PBEsol predicts that hexagonal Ti3V2Si3 (P63/mcm) has a mean linear thermal expansion at 300 K in the full quasi-harmonic approximation by PBEsol of 7.4 10⁻⁶/K, a share of the positive part of the expansion at 300 K that modes with a negative Grüneisen parameter cancel, by PBEsol of 0.00 %, a lowest thermal expansion in any direction at 300 K by PBEsol of 5.6 10⁻⁶/K and a highest thermal expansion in any direction at 300 K by PBEsol of 10.2 10⁻⁶/K.